Calculated properties

ZnTe (F-43m) with Na on 6.25% of the Zn sites (1.1×10²¹ cm⁻³), periodic array of neutral dopants, at the undoped r2SCAN+rVV10 lattice, no spin-orbit coupling by TASK on r2SCAN geometries (remark: the same calculation in HSE06 missed its lab check) -> calculated change in the band gap (undoped host with as many holes in jellium) 0.024 eV, rise of the absorption edge (undoped host with as many holes in jellium) 0.474 eV, optical effective mass (undoped host with as many holes in jellium) 0.542 m_e, unscreened plasma energy (undoped host with as many holes in jellium) 1.68 eV
InSb:Cd (F-43m, N_Cd = 4.5×10²⁰ cm⁻³, 3.12% of In sites), non-SOC calculation, ordered array of charge-neutral dopants, undoped r2SCAN+rVV10 cell parameters by TASK on r2SCAN geometries (remark: the same calculation in HSE06 missed its lab check) -> calculated change in the band gap (undoped host with as many holes in jellium) 0.003 eV, rise of the absorption edge (undoped host with as many holes in jellium) 0.410 eV, optical effective mass (undoped host with as many holes in jellium) 0.364 m_e, unscreened plasma energy (undoped host with as many holes in jellium) 1.31 eV
cubic BN (F-43m) with a 6.25% C fraction on the N sublattice (5.3×10²¹ cm⁻³), regularly spaced neutral dopants, constrained to the pristine r2SCAN cell, no SO coupling by TASK on r2SCAN geometries (remark: the same calculation in HSE06 missed its lab check) -> calculated change in the band gap (undoped host with as many holes in jellium) 0.115 eV, optical effective mass (undoped host with as many holes in jellium) 0.729 m_e, unscreened plasma energy (undoped host with as many holes in jellium) 3.17 eV
In$_2$O$_3$ (cubic, Ia-3) with a substitutional Ti content of 4.8×10²⁰/cm³ (1.56% of In lattice sites), ordered array of neutral impurities, 6 nearest-neighbor O, pure host's r2SCAN lattice, local symmetry 2, spin-orbit coupling neglected by r2SCAN (remark: the same calculation in HSE06 missed its lab check; another form is close in energy, and other methods may prefer it) -> calculated change in the band gap (undoped host with as many electrons in jellium) -0.009 eV, rise of the absorption edge (undoped host with as many electrons in jellium) 0.846 eV, optical effective mass (undoped host with as many electrons in jellium) 0.329 m_e, unscreened plasma energy (undoped host with as many electrons in jellium) 1.41 eV
P-4m2 InAlP$_2$ with 6.8×10²⁰ Zn atoms/cm³ occupying 6.25% of the In positions, ordered alloy phase, periodic dopants in the neutral charge state, undoped r2SCAN lattice vectors, spin-orbit effects omitted by HSE06 on r2SCAN geometries (remark: this method missed its lab check) -> calculated change in the band gap (undoped host with as many holes in jellium) -0.005 eV, optical effective mass (undoped host with as many holes in jellium) 0.621 m_e, unscreened plasma energy (undoped host with as many holes in jellium) 1.23 eV
Br-doped wurtzite CdS (P6₃mc) with Br on 2.78% of the S sites (5.5×10²⁰ cm⁻³), non-SOC calculation, ordered array of charge-neutral dopants, undoped r2SCAN+rVV10 cell parameters by HSE06 on r2SCAN geometries (remark: this method missed its lab check) -> calculated change in the band gap (undoped host with as many electrons in jellium) -0.070 eV, rise of the absorption edge (undoped host with as many electrons in jellium) 1.053 eV, optical effective mass (undoped host with as many electrons in jellium) 0.354 m_e, unscreened plasma energy (undoped host with as many electrons in jellium) 1.47 eV
InGaZnO4 (R3m) with Zr on 4% of the In sites (4.9×10²⁰ cm⁻³), crystal with Ga and Zn in separate layers, periodic array of neutral dopants, at the undoped r2SCAN lattice, no spin-orbit coupling by TASK on r2SCAN geometries (remark: the same calculation in HSE06 missed its lab check) -> calculated change in the band gap (undoped host with as many electrons in jellium) -0.011 eV, rise of the absorption edge (undoped host with as many electrons in jellium) 0.714 eV, optical effective mass (undoped host with as many electrons in jellium) 0.367 m_e, unscreened plasma energy (undoped host with as many electrons in jellium) 1.36 eV